DFT results

Formula, Symmetry, Theory, Remark, E_form [eV/atom]
SrPdP2O6, R3, HSE06 hybrid DFT, doubtful: it includes the strain energy of another functional's geometry, -2.02
CaAu4In2, I4/mmm, N12, -, -0.34
Ge2Cd2STe3, P4/mmm, DFT (PBEsol), -, -0.20
Na2TaBiSe6, R-3, PET-OMat-S (machine-learned potential), doubtful: it relaxed to a cell whose proportions differ from the given one's by over 8%, -0.49
LiAgHgTaTe4, P222, r2SCAN meta-GGA, -, -0.34
Ge4SnSTe2Se2, C2/m, SevenNet-0 (machine-learned potential), -, -0.18
B6As5Sb, Pm, HSE06 hybrid DFT, doubtful: it includes the strain energy of another functional's geometry, -0.02
Zr2IrSi2, Immm, DFT (PBEsol), -, -1.08
CdPb3Se2Te2, R3m, r2SCAN+rVV10, doubtful: it includes the strain energy of another functional's geometry, -0.56
TaIr2, Cmcm, DFT (PBEsol), -, -0.60
Ga2SSeTe, Cm, r2SCAN meta-GGA, -, -0.60
Co2Ni2GeSi, P4mm, DFT-LDA, doubtful, -0.35